Computed values

MoO2Br2(a) → MoO2Br(a) + Br(a) on the Mo(321) surface with a preadsorbed oxygen density of 10.8 atoms/nm², 1.11 nm² surface supercell by optB88-vdW//rev-vdW-DF2 (remark: the same calculation in rev-vdW-DF2 missed its lab check on clean surfaces' barriers; the layer rearranges into a higher form than its reference, and a lower one may exist) → activation energy from the adsorbed reactant 0.49 eV, apparent activation barrier, referenced to the gas-phase reactant -2.89 eV
the reaction HCOOH* → CHOH* + O* on Ru(0001) precovered with 1.9 (MeCp) per nm², 1.59 nm² cell by rev-vdW-DF2 (remark: this method missed its lab check on clean surfaces' barriers) → activation energy from the adsorbed reactant 0.72 eV
conversion of adsorbed NH3 to adsorbed NH2 plus adsorbed hydrogen on Rh(211) covered beforehand by 1.7 hfac per nm², 1.78 nm² cell, hfac: hexafluoroacetylacetonate by r²SCAN+rVV10//rev-vdW-DF2 (remark: the same calculation in rev-vdW-DF2 missed its lab check on clean surfaces' barriers; the layer has a lower arrangement that the search missed; the search may have missed a lower arrangement of the layer; the slab's lower magnetic state isn't used) → activation energy from the adsorbed reactant 1.20 eV, reverse activation barrier from the separately adsorbed products 1.20 eV
reaction Ru(acac)(CO)2* → Ru(CO)2* + acac* on Al/Ru-terminated RuAl(110), acac: acetylacetonate by RPBE//rev-vdW-DF2 (remark: DFT didn't follow the whole path) → activation energy from the adsorbed reactant 1.03 eV
surface reaction cyclo[CH2CH2CH2CH2CH2CH2CH2CH](ads) → cyclo[CH2CH2CH2CH2CH2CH2CHCH](ads) + H(ads) on Pt(111) by rev-vdW-DF2 (remark: this method missed its lab check) → activation energy from the adsorbed reactant 0.55 eV
the reaction Al(CH3CH(CH2)CH3)3* → Al(CH3CH(CH2)CH3)2* + CH3CH(CH2)CH3* on Al/Ni-terminated NiAl(110) precovered with 1.2 acac per nm², 1.64 nm² cell, acac: acetylacetonate by optB88-vdW//rev-vdW-DF2 (remark: the same calculation in rev-vdW-DF2 missed its lab check on clean surfaces' barriers; the saddle has no imaginary mode on a rigid slab) → activation energy from the adsorbed reactant 0.22 eV, apparent activation barrier, referenced to the gas-phase reactant -1.27 eV
BHF* → BF* + H* on Ir(100) by optB88-vdW//rev-vdW-DF2 (remark: the same calculation in rev-vdW-DF2 missed its lab check; the saddle is mainly another motion than the bond's breaking) → activation energy from the adsorbed reactant 0.01 eV
the reaction Al(dmap)* → Al* + dmap* on Al-terminated θ-CuAl2(001) precovered with 2.7 dmap per nm², 1.83 nm² cell, dmap: 1-dimethylamino-2-propoxide by optB88-vdW//rev-vdW-DF2 (remark: the same calculation in rev-vdW-DF2 missed its lab check on clean surfaces' barriers; the surface itself rearranges; the layer rearranges into a higher form than its reference, and a lower one may exist; the search may have missed a lower arrangement of the layer; only an estimate, as no saddle converged) → activation energy from the adsorbed reactant 0.87 eV